Computed values

* vacuum-separated Hf$_{0.5}$Zr$_{0.5}$O$_{2}$ (112) slab containing 8 cation planes and constructed from the tetragonal structure (space group P42/nmc), indexed on a 3.6 × 3.6 × 5.2 Å cell, Hf and Zr in alternate planes, with 3 HCl taken up on each face per 37 Å² cell: r²SCAN+rVV10 (remark: not checked against measurements; it may have no barrier to the lower form; sensitive to the arrangement of H; only metastable) interplanar spacing of cation planes 7 and 8, indexed from the surface with the higher vacuum energy level 1.785 angstrom